Calculated properties

At the r²SCAN level, YCd2 [P6/mmm] shows a hydrostatic bulk modulus of 60.0 GPa.
According to r²SCAN+rVV10, cubic HgEu<sub>3</sub>O [Pm-3m, #221] has a reflectance (450 nm) of 39 %, a reflectance (550 nm) of 46 %, a reflectance (633 nm) of 40 % and a reflectance (650 nm) of 40 %.
According to r²SCAN, NaFeS2 [C2/m] has a Neel temperature of 425 K, a mean field temperature of 2090 K, a Curie Weiss temperature of -2460 K, a magnon bandwidth of 248 meV, a fastest magnon speed of 100 km/s and a slowest magnon speed of 12 km/s.
According to r²SCAN, monoclinic GaZnIrCa [C2/m, #12] has an electrons per atom (filled shells, Ga 4p) of 2.6 and a band centre from the Fermi level (filled shells, Ga 4p) of -3.21 eV.
According to r²SCAN, Y4PdZn [F-43m] has a states at the Fermi level of 0.83 per eV per atom.
According to r²SCAN+U, rhombohedral HfIn<sub>2</sub>MnO<sub>6</sub> [R3, #146] has a gap slope with pressure of -3.5 meV/GPa, a computed gap slope with log volume of 0.58 eV, a computed least direct gap slope with log volume of 0.60 eV, a log moment slope with log volume of 0.04 and a hydrostatic bulk modulus of 167 GPa.
At the r²SCAN+rVV10 level, AuScTe2 [P21/c] shows a field gradient Vzz (Sc) of -2.07 ×10²¹ V/m², a field gradient's asymmetry (Sc) of 0.84, a quadrupole coupling size (Sc) of 11.0 MHz and a highest NQR line (Sc) of 2.19 MHz.
According to r²SCAN+rVV10 shifted to the HSE06 gap, monoclinic MgAg<sub>2</sub>K<sub>2</sub>Br<sub>6</sub> [C2/m, #12] has an onset of direct absorption at 1 per μm of 3.59 eV, a computed onset above band gap of 0.25 eV, an onset of direct absorption at 10 per μm of 4.52 eV, a direct absorption at 589 nm of 0.00 per μm and an efficiency of an ideal solar cell 0.5 μm thick by direct absorption of 0.8 %.
According to r²SCAN, hexagonal Al<sub>5</sub>Ta [P6<sub>3</sub>22, #182] (remark: metallic, and in good metals electrons carry most of the heat) has a bulk over shear modulus of 1.68, a longitudinal sound speed of 6.33 km/s, a transverse sound speed of 3.65 km/s, a mean sound speed of 4.05 km/s, a Debye temperature of 479 K and a minimum lattice thermal conductivity of 1.2 W/(m K).
At the r²SCAN level, triclinic NbLi<sub>4</sub>CsO<sub>5</sub> [P-1, #2] shows a volume of 12.4 Å³ per atom.
At the r²SCAN+rVV10 level, tetragonal RaIF [P4/nmm, #129] shows a nearest neighbours (Ra–F) of 2.76 Å and a nearest neighbours (I–F) of 3.65 Å.
At the r²SCAN+rVV10 level, CaYAgTeSe2 [Cmcm] shows a mean Bader charge (Ag) of -0.02 e, a mean Bader charge (Ca) of 1.52 e, a mean Bader charge (Y) of 1.93 e, a mean Bader charge (Te) of -1.02 e and a mean Bader charge (Se) of -1.20 e.
According to r²SCAN, tetragonal Al<sub>4</sub>Mn<sub>5</sub>Ti [P4/mmm, #123] has an electrons per atom (filled shells, Ti 3d) of 3.0, a band centre from the Fermi level (filled shells, Ti 3d) of -1.69 eV, an electrons per atom (filled shells, Mn 3d) of 5.8, a band centre from the Fermi level (filled shells, Mn 3d) of -2.69 eV, an electrons per atom (filled shells, Al 3p) of 2.5 and a band centre from the Fermi level (filled shells, Al 3p) of -3.83 eV.
According to r²SCAN, orthorhombic Zn<sub>3</sub>La<sub>4</sub>O<sub>9</sub> [Pnma, #62] has an elastic constant (C11) of 161 GPa, an elastic constant (C12) of 56.5 GPa, an elastic constant (C13) of 78.2 GPa, an elastic constant (C22) of 161 GPa, an elastic constant (C23) of 100 GPa and an elastic constant (C33) of 192 GPa.
According to r²SCAN+rVV10, monoclinic HfInNiTe<sub>3</sub> [P2<sub>1</sub>/m, #11] has a states at the Fermi level per eV per atom of its element (Ni 3d) of 0.94, a states at the Fermi level per eV per atom of its element (In 5s) of 0.13, a states at the Fermi level per eV per atom of its element (In 5p) of 0.052, a states at the Fermi level per eV per atom of its element (Hf 5d) of 0.43, a states at the Fermi level per eV per atom of its element (Te 5s) of 0.009 and a states at the Fermi level per eV per atom of its element (Te 5p) of 0.31.
According to r²SCAN, orthorhombic RuMnSi [Pnma, #62] has a resistivity times mean free path along worst axis of 42.7 ×10⁻¹⁶ Ω m².